DFT results

[PBEsol] rhombohedral CdLiP (R-3m): mean electron effective mass = 0.11 electron masses
[r2SCAN] Cs2SrCaI6 (Fm-3m): mean electron effective mass = 0.49 electron masses
[PBEsol] orthorhombic Pt3Si2SnTi3 (Imm2) (remark: doubtful): mean electron effective mass = 0.57 electron masses
[optB88-vdW] orthorhombic Al2S2Se (Immm): mean electron effective mass = 0.57 electron masses